Ga2Al3N5(001) surface [I4/mmm], 10.3 Å film
functional: BLYP
remark: doubtful: it includes the strain energy of another functional's geometry
surface energy: 0.83 J m-2

TiVO4 [C2/m], (001) surface, 12.3 Å film
functional: HSE06
surface energy: 0.67 J m-2

Ba2Ag2AsSb [P-6m2], (11-20) surface, 9.4 Å film
functional: PET-MAD-S 1.6+D3(BJ) (machine-learned potential)
surface energy: 0.90 J m-2

ScPd2Ga(10-10) surface [P63/mmc], 11.1 Å film
functional: optB88-vdW
remark: doubtful: it includes the strain energy of another functional's geometry
surface energy: 1.75 J m-2

Ag3Te2(001) surface [P-421m], 15.4 Å film
functional: HSE06
remark: doubtful: it includes the strain energy of another functional's geometry
surface energy: 0.21 J m-2

Mo2GeSi3 [P4mm], (110) surface, 9.1 Å film
functional: mBEEF
remark: doubtful: it includes the strain energy of another functional's geometry
surface energy: 2.18 J m-2

NbMn4P2(001) surface [P42/mnm], 3.6 Å film
functional: r2SCAN+rVV10
remark: doubtful: it includes the strain energy of another functional's geometry
surface energy: 2.98 J m-2

RhPdZnGa(110) surface [P4mm], 6.4 Å film
functional: r2SCAN
surface energy: 1.39 J m-2

altaite (PbTe), (110) surface, 9.1 Å film
functional: r2SCAN+rVV10
remark: doubtful: it includes the strain energy of another functional's geometry
surface energy: 0.40 J m-2

MoPt2Si2Ge [Pmc21], (110) surface, 9.8 Å film
functional: PBEsol
surface energy: 2.02 J m-2

MgPt2Ga(11-20) surface [P63/mmc], 10.6 Å film
functional: HISS
remark: doubtful: it includes the strain energy of another functional's geometry
surface energy: 1.38 J m-2

CaAs2(001) surface [Pnma], 10.4 Å film
functional: PBEsol
surface energy: 0.75 J m-2

LaLuO3(0001) surface [R-3], 10.2 Å film
functional: HSE06
surface energy: 0.96 J m-2

CaBiS2Br [C2/m], (010) surface, 6.0 Å film
functional: MACE-MPA-0 (machine-learned potential)
surface energy: 0.60 J m-2

Sr2Cu2ZnO2Se2(100) surface [I4/mmm], 4.0 Å film
functional: LDA
remark: doubtful: it includes the strain energy of another functional's geometry
surface energy: 1.08 J m-2

Zr8Au [I4/mmm], (001) surface, 8.4 Å film
functional: HISS
remark: doubtful: it includes the strain energy of another functional's geometry
surface energy: 1.53 J m-2

Ta4Cr [I4/m], (100) surface, 7.2 Å film
functional: SevenNet-l3i5 (machine-learned potential)
surface energy: 2.44 J m-2

Ni6Zn2Ge(10-10) surface [P-62m], 17.6 Å film
functional: vdW-DF2
remark: doubtful: it includes the strain energy of another functional's geometry
surface energy: 1.16 J m-2

Ir2Rh [P-3m1], (10-10) surface, 9.3 Å film
functional: PBEsol
surface energy: 3.12 J m-2

Ru4RhPt3(110) surface [P4mm], 3.8 Å film
functional: HSE06
remark: doubtful: it includes the strain energy of another functional's geometry
surface energy: 2.62 J m-2

Pt4Cu3Sn(100) surface [I4/mmm], 6.0 Å film
functional: PBEsol
surface energy: 1.90 J m-2

Ag7Cu2(100) surface [C2/m], 17.3 Å film
functional: HSE06
remark: doubtful: it includes the strain energy of another functional's geometry
surface energy: 1.03 J m-2

CaGeO3 perovskite [Pnma], (100) surface, 8.0 Å film
functional: vdW-DF3-opt2
remark: doubtful: it includes the strain energy of another functional's geometry
surface energy: 1.34 J m-2

CaIrGa4(001) surface [Pmma], 13.8 Å film
functional: PET-MAD-S 1.6 (machine-learned potential)
surface energy: 0.97 J m-2

BaCuBiSe3(010) surface [P21/m], 8.3 Å film
functional: HSE06
surface energy: 0.39 J m-2

Cs2PtHgBr6(100) surface [I4/mmm], 11.7 Å film
functional: PET-OMat-S (machine-learned potential)
surface energy: 0.08 J m-2

HgZn3Se4(11-20) surface [P3m1], 6.1 Å film
functional: HSE06
surface energy: 0.25 J m-2

AuO(110) surface [P21/c], 10.9 Å film
functional: PBEsol
surface energy: 1.02 J m-2

AgInTe2(010) surface [Pna21], 13.6 Å film
functional: MACE-MPA-0 (machine-learned potential)
surface energy: 0.20 J m-2

Ti5In4Al(101) surface [P4/mmm], 5.8 Å film
functional: PBEsol
surface energy: 1.83 J m-2

HfZr2NbN4(11-20) surface [R-3m], 6.4 Å film
functional: HSE06
remark: doubtful: it includes the strain energy of another functional's geometry
surface energy: 2.72 J m-2

RhNi3(100) surface [I4/mmm], 3.5 Å film
functional: PBEsol+SOC
surface energy: 2.55 J m-2